Calculated properties

According to RPBE//rev-vdW-DF2, CH₂CH(CH)O* → CHCH(CH)O* + H* on Ir(211) has an activation barrier from the adsorbed reactant of 0.45 eV.

According to r²SCAN+rVV10//rev-vdW-DF2, the reaction Al(hfac)(CH3)2* → Al(hfac)(CH3)* + CH3* on Al-terminated θ-CuAl2(001) (hfac: hexafluoroacetylacetonate) (remark: the same calculation in rev-vdW-DF2 missed its lab check; the barrier may be too low, as DFT didn't follow the whole path) has an activation barrier from the adsorbed reactant of 0.30 eV and an energy of the transition state relative to the gas-phase reactant of -2.31 eV.

At the optB88-vdW//rev-vdW-DF2 level, the reaction MoCl4* → MoCl3* + Cl* on Mo(110) precovered with 10.7 Si per nm² (1.12 nm² cell) (remark: the same calculation in rev-vdW-DF2 missed its lab check on clean surfaces' barriers) shows an activation barrier from the adsorbed reactant of 0.04 eV, an energy of the transition state relative to the gas-phase reactant of -2.21 eV and an energy of the transition state less that on the clean surface, both relative to the gas of 3.26 eV.

At the rev-vdW-DF2 level, the reaction Mo(Cp)* → Mo(cyclo[CCHCHCHCH])* + H* on Si-terminated hexagonal MoSi2(10-11) (remark: this method missed its lab check) shows an activation barrier from the adsorbed reactant of 1.66 eV.

At the RPBE//rev-vdW-DF2 level, BCl₃* → BCl₂* + Cl* on Ru(0001) shows an activation barrier from the adsorbed reactant of 0.04 eV and an energy of the transition state relative to the gas-phase reactant of -0.26 eV.

According to r²SCAN+rVV10//rev-vdW-DF2, the reaction SiHN(CH3)2* → N(CH3)2* + SiH* on Si-terminated TiSi(210) (axes b < c < a) (remark: the same calculation in rev-vdW-DF2 missed its lab check) has an activation barrier from the adsorbed reactant of 1.08 eV.

At the optB88-vdW//rev-vdW-DF2 level, the dissociation of Zn(acac)* into Zn* and acac* on Ni(111) (acac: acetylacetonate) (remark: the same calculation in rev-vdW-DF2 missed its lab check) shows an activation barrier from the adsorbed reactant of 0.52 eV.

At the rev-vdW-DF2 level, HCN_ads → CN_ads + H_ads on silicon-terminated TiSi₂(111) with the C54 structure (remark: this method missed its lab check) shows an activation barrier from the adsorbed reactant of 1.38 eV and an energy of the transition state relative to the gas-phase reactant of -0.31 eV.

At the rev-vdW-DF2 level, the dissociation step Al(N(CH₃)₂)Cl₂_ads → Al(N(CH₃)₂)Cl_ads + Cl_ads at the Al-terminated (110) facet of Al₃Ta (remark: this method missed its lab check; the top lies below the separated reactants or products) shows an activation barrier from the adsorbed reactant of 0.47 eV and an energy of the transition state relative to the gas-phase reactant of -2.27 eV.

According to RPBE//rev-vdW-DF2, the reaction Ru(cyclo[CCHCHCHCHCH])* → Ru* + cyclo[CCHCHCHCHCH]* on Ru/Si-terminated CsCl-type RuSi(110) has an activation barrier from the adsorbed reactant of 1.40 eV.

According to rev-vdW-DF2, the reaction Al(EtCp)Cl* → Al(EtCp)* + Cl* on Al/Co-terminated CoAl(110) (remark: this method missed its lab check; the barrier may be too low, as DFT didn't follow the whole path) has an activation barrier from the adsorbed reactant of 0.87 eV.

At the optB88-vdW//rev-vdW-DF2 level, the reaction CH3NCH* → CH3NC* + H* on Al-terminated RuAl(100) (remark: the same calculation in rev-vdW-DF2 missed its lab check) shows an activation barrier from the adsorbed reactant of 1.05 eV.

At the optB88-vdW//rev-vdW-DF2 level, the reaction Si2Cl6* → SiCl2SiCl3* + Cl* on Si-terminated NbSi2(10-12) (remark: the same calculation in rev-vdW-DF2 missed its lab check) shows an activation barrier from the adsorbed reactant of 0.33 eV and an energy of the transition state relative to the gas-phase reactant of -0.34 eV.

At the optB88-vdW//rev-vdW-DF2 level, the reaction Mo((CH3)3CNH)((CH3)3CN)(NH3)* → Mo((CH3)3CNH)((CH3)3CN)(NH2)* + H* on Mo/N-terminated β-Mo2N(001) (remark: the same calculation in rev-vdW-DF2 missed its lab check; the program warned about an electronic state; the barrier may be too low, as DFT didn't follow the whole path) shows an activation barrier from the adsorbed reactant of 0.83 eV.

At the optB88-vdW//rev-vdW-DF2 level, *HCN → *CH + *N on the Ni/Si-terminated NiSi(111) facet (remark: the same calculation in rev-vdW-DF2 missed its lab check) shows an activation barrier from the adsorbed reactant of 1.39 eV and an energy of the transition state relative to the gas-phase reactant of -0.67 eV.

According to r²SCAN+rVV10//rev-vdW-DF2, the reaction CHCHO* → C2H2* + O* on Co(0001) (remark: the same calculation in rev-vdW-DF2 missed its lab check) has an activation barrier from the adsorbed reactant of 0.82 eV.